Simulation summary

We ran PET-MAD-S 1.6+D3(BJ) (machine-learned potential) on NaAg4Cl5 (I4/mmm) and found that its lowest ω_opt(Γ) (< 0 if imaginary) is 10.24 cm⁻¹. We ran MACE-MPA-0 (machine-learned potential) on PtAg2Cu3 (P-6m2, No. 187) and found that its Hill-averaged shear modulus GH is 43.01 GPa, its polycrystalline Young's modulus (Hill) is 115.6 GPa, its C11 is 194.5 GPa, its C12 is 107.5 GPa, its C13 is 77.76 GPa and its C33 is 200.3 GPa.